Calculated properties

compound; case; method; remark; C_Q(⁶⁷Zn) [MHz]
amorphous InGaZnO4 of low density (5.24 g/cm³); Zn atom (bonded to 4 O at 1.94 to 2.10 Å) (the lower in coupling of 2 such), defect-free, quenched sample 6; LAK on r²SCAN geometries; "such values missed their lab check; a learned potential made the glass; the sign means little, as η is near 1"; 17.6